Computed values

Q: What does DFT (r2SCAN) give for γ-Si3N4 (Fd-3m) (-0.8% biaxial strain in the (110) plane)?
A: The density is 4.088 g/cm³, the mean distance to the nearest neighbour is 1.792 Å, the shortest distance from Si to its first shell of neighbours is 1.759 Å, the longest distance from Si to its first shell of neighbours is 1.873 Å and the strain normal to the (110) plane is 0.248 %.
Experimentally, unstrained Si3N4 (γ, spinel, Fd-3m) has a density of 4.03 g/cm³.

Q: What does DFT (PBEsol) give for GaInAsSb (R3m)?
A: The density is 5.570 g/cm³, the mean distance to the nearest neighbour is 2.549 Å, the lattice constant a is 4.317 Å, the lattice constant c is 21.13 Å and the mean distance from the In site to its 4 nearest neighbours is 2.688 Å.

Q: What does DFT (PBEsol) give for B2 iron monoaluminide ((110)-plane biaxial strain: -1%)?
A: The density is 6.059 g/cm³, the mean distance to the nearest neighbour is 2.439 Å, the shortest distance from Al to its first shell of neighbours is 2.439 Å and the longest distance from Al to its first shell of neighbours is 2.465 Å.
Measurements on unstrained FeAl (Pm-3m) find a density of 5.56 g/cm³.

Q: What does DFT (PBE) give for cubic perovskite caesium cadmium chloride ((001)-plane biaxial strain: -3%)?
A: The density is 4.015 g/cm³, the mean distance to the nearest neighbour is 2.825 Å, the shortest distance from Cl to its first shell of neighbours is 2.583 Å, the longest distance from Cl to its first shell of neighbours is 2.726 Å and the strain normal to the (001) plane is 2.402 %.
Experiment gives unstrained CsCdCl3 (P63/mmc) a density of 3.96 g/cm³ (single crystal, measured density).

Task: estimate the DFT (r2SCAN) result for the gold aluminum sulfide AuAlS2 (P-3m1, trigonal).
Answer: density 6.815 g/cm³, mean distance to the nearest neighbour 2.522 Å, lattice constant a 3.476 Å, lattice constant c 6.707 Å and mean distance from the S site to its 6 nearest neighbours 2.628 Å

Q: What does DFT (PBE) give for cubic perovskite KMgF3 (Pm-3m) (+0.5% biaxial strain in the (110) plane)?
A: The density is 2.998 g/cm³, the mean distance to the nearest neighbour is 2.192 Å, the shortest distance from Mg to its first shell of neighbours is 2.025 Å, the longest distance from Mg to its first shell of neighbours is 2.033 Å and the strain normal to the (110) plane is -0.302 %.
When unstrained KMgF3 (cubic perovskite, Pm-3m) is measured, the density is 3.188 g/cm³ (293 K, X-ray density).

Task: estimate the DFT (PBE) result for Ta3TiP4 (Pm-3m).
Answer: density 9.208 g/cm³, mean distance to the nearest neighbour 2.526 Å, lattice constant a 5.051 Å and mean distance from the P site to its 6 nearest neighbours 2.526 Å

Q: What does DFT (PBE) give for Ga2BAs3 (P3m1, trigonal)?
A: The density is 5.085 g/cm³, the mean distance to the nearest neighbour is 2.286 Å, the lattice constant a is 3.852 Å, the lattice constant c is 9.530 Å and the mean distance from the B site to its 4 nearest neighbours is 2.256 Å.

Task: estimate the DFT (PBE) result for the sodium copper fluoride NaCuF2 (P4/mmm, tetragonal).
Answer: density 4.168 g/cm³, mean distance to the nearest neighbour 2.278 Å, lattice constant a 3.300 Å, lattice constant c 4.555 Å and mean distance from the Na site to its 2 nearest neighbours 2.278 Å

Task: estimate the DFT (PBEsol) result for the scandium gallium aluminum oxide Sc2GaAlO6 (R3, rhombohedral).
Answer: density 4.614 g/cm³, mean distance to the nearest neighbour 1.936 Å, lattice constant a 5.115 Å, lattice constant c 13.46 Å and mean distance from the Sc site to its 6 nearest neighbours 2.113 Å

Q: What does DFT (PBEsol) give for the scandium tin nitride Sc3SnN (Pm-3m, cubic)?
A: The density is 5.185 g/cm³, the mean distance to the nearest neighbour is 2.387 Å, the lattice constant a is 4.409 Å and the mean distance from the N site to its 6 nearest neighbours is 2.204 Å.

Task: estimate the DFT (PBEsol) result for Bi2PbTiO6 (Pmm2).
Answer: density 7.593 g/cm³, mean distance to the nearest neighbour 2.066 Å, lattice constant a 3.657 Å, lattice constant b 7.709 Å, lattice constant c 5.966 Å and mean distance from the Ti site to its 5 nearest neighbours 1.923 Å

Task: estimate the DFT-LDA result for spinel magnesium gallate ((001)-plane biaxial strain: +1.5%).
Answer: density 5.262 g/cm³, mean distance to the nearest neighbour 1.966 Å, shortest distance from Mg to its first shell of neighbours 1.964 Å, longest distance from Mg to its first shell of neighbours 1.964 Å and strain normal to the (001) plane -1.821 %
When unstrained MgGa2O4 (spinel, Fd-3m) is measured, the density is 5.317 g/cm³ (single crystal, X-ray density).

Q: What does r²SCAN+rVV10 give for the lead gallium telluride Pb2Ga2Te5 (P-3m1, trigonal)?
A: The density is 7.295 g/cm³, the mean distance to the nearest neighbour is 2.969 Å, the lattice constant a is 4.212 Å and the mean distance from the Pb site to its 6 nearest neighbours is 3.183 Å.

Q: What does r²SCAN+D3(BJ) give for ordered TiS1.75Se0.25 (P3m1, trigonal)?
A: The density is 3.479 g/cm³, the mean distance to the nearest neighbour is 2.426 Å, the lattice constant a is 3.419 Å, the lattice constant c is 23.33 Å and the mean distance from the Ti site to its 6 nearest neighbours is 2.433 Å.

Task: estimate the DFT (PBEsol) result for TaSiC2 (P3m1) (P3m1 order with 12% unlike pairs).
Answer: density 7.971 g/cm³, mean distance to the nearest neighbour 1.962 Å, lattice constant a 3.208 Å and lattice constant c 21.79 Å